Calculated properties

r2SCAN+rVV10 predicts that cubic MgSe(100) covered by orthorhombic In4Se3(010) has a work of separation of 0.25 J/m^2, a minimum interfacial distance of 2.77 Å and a potential step due to the interface dipole of 0.20 eV. r2SCAN+rVV10 gives Ir(111) on WSi2(110) (molybdenum disilicide structure) an interfacial spacing d of 2.01 Å. r2SCAN+rVV10 predicts that Mo(110) on LaInO3(100) (orthorhombic perovskite structure) (remark: this method failed its lab check) has a work of separation of 2.56 J/m^2, a W_adh (upper limit 2 × metal surface energy) of 2.56 J/m^2 and a θ_c of 104 deg. r2SCAN+rVV10 predicts that monoclinic Y2SiO5(20-1) covered by cubic Nb(110) has a minimum interfacial distance of 2.05 Å and a potential step due to the interface dipole of 1.80 eV. r2SCAN+rVV10 gives 2L-SnS2 (remark: this method failed a lab check: work of separation) a work of separation of 0.243 J/m^2. r2SCAN predicts that YTe on a Si(111) substrate has an interfacial energy of 0.43 J/m^2. r2SCAN+rVV10 predicts that tetragonal AlInP2(112) [zincblende (110)] covered by tetragonal Mo5Si3(110) (remark: this method failed a lab check: work of separation) has a work of separation of 2.53 J/m^2. r2SCAN predicts that amorphous SiO2/largely crystalline HfO2 with an oxide layer whose cations are 50% Ga and 50% Gd (remark: a learned potential made the glass) has a ΔV_T of -0.247 V, an added stack thickness Δt of 2.367 Å and a formation energy per cation from the crystalline oxide of 0.031 eV. r2SCAN+rVV10 with HSE06 band edges predicts that RuAl(110) on LiYF4(112) (scheelite structure) has an electron Schottky barrier of 3.83 eV. r2SCAN+rVV10 with HSE06 band edges predicts that Pa-3 SrN2O6(100) on Pnma Ca2GeO4(010) has a valence-band offset (film minus the substrate) of -1.62 eV and a conduction-band offset (film minus the substrate) of -1.29 eV. r2SCAN+rVV10 predicts that P63/mmc Ti3AlC2(0001) on F-43m LiAlSi(110) has a minimum interfacial distance of 2.57 Å and a potential step due to the interface dipole of 1.11 eV. r2SCAN predicts that amorphous SiO2/largely crystalline HfO2 with an oxide layer whose cations are 75% Nb and 25% Ac (remark: a learned potential made the glass) has a ΔV_T of -0.181 V, an added stack thickness Δt of 3.356 Å and a formation energy per cation from the crystalline oxide of -0.333 eV.